[r²SCAN+rVV10] Au₂MoS₄ in No. 194: total magnetic moment per atom = 0.00 μB/atom
[r²SCAN+U] Ca₅MgFe₄(CO₂)₂(CO₃)₁₂ in No. 1: total magnetic moment per atom = 0.00 μB/atom
[r²SCAN] LiAg₂F₆ in No. 15: ρ_calc = 4.90 g/cm³, formation energy ΔEcp relative to the most competing phases = 40 meV atom⁻¹, cohesive energy (E_coh) = 3.06 eV atom⁻¹
[r²SCAN+rVV10] La2YRhO6 in P21/c: theoretical band gap Eg = 1.97 eV
[r²SCAN] Ga₈C in No. 12: heat of formation = 0.15 eV atom⁻¹
[r²SCAN] Y₂MgO₄ in No. 227: K0 = 125 GPa
[r²SCAN+rVV10] AlO(NO₃) in No. 29: ρ_calc = 2.78 g/cm³, formation energy ΔEcp relative to the most competing phases = 8 meV atom⁻¹, cohesive energy (E_coh) = 4.84 eV atom⁻¹
[r²SCAN] Hf₆GaPb in No. 225: heat of formation = -0.14 eV atom⁻¹
[PBEsol] Rh₃WO₈ in No. 3: total magnetic moment per atom = 0.00 μB/atom
[r²SCAN+U] Ba₂Ni₂TeIO₁₂ in No. 149: heat of formation = -1.49 eV atom⁻¹
[r²SCAN] L21 MnCo₂As: max. atomic moment = 3.43 μ_B, saturation magnetisation μ_0M_s = 1.48 T, absolute spin polarisation at the Fermi level = 100 %, energy by which FM order is favored over the best competing order = 224 meV per magnetic atom
[HSE06] Zn₄P₂S in No. 137: theoretical minimum vertical gap between the valence and conduction bands = 1.81 eV
[r²SCAN+rVV10] Au₂SnO₄ in No. 15: total magnetic moment per atom = 0.00 μB/atom
[r²SCAN] Cr₃B₂ in No. 127: atomic volume = 8.9 Å³/atom
[r²SCAN] Zr₃TiO₆ in No. 146: atomic volume = 12.3 Å³/atom
[r²SCAN] GeBr2 in Fd-3m, (210) surface: E_surf = 0.07 J/m²
[r²SCAN] ScNbO₃ in No. 1: atomic volume = 11.6 Å³/atom
[r²SCAN] CdCr₂S₃ in No. 9: max. atomic moment = 3.36 μ_B, saturation magnetisation μ_0M_s = 0.70 T, energy by which FM order is favored over the best competing order = 36 meV per magnetic atom
[r²SCAN+rVV10] Bi₂CuAlS₅ in No. 62: total magnetic moment per atom = 0.00 μB/atom
[r²SCAN+rVV10] AgCu₂AsS₄ in No. 31: total magnetic moment per atom = 0.00 μB/atom
[r²SCAN] LuYCo₂C₂ in No. 47: K0 = 140 GPa
[r²SCAN] SrZr₂O₅ in No. 12: heat of formation = -3.54 eV atom⁻¹
[r²SCAN+rVV10] Cu₂HfRuS₅ in No. 5: atomic volume = 17.8 Å³/atom
[r²SCAN+rVV10] BiCuTiO₄ in No. 9: heat of formation = -2.04 eV atom⁻¹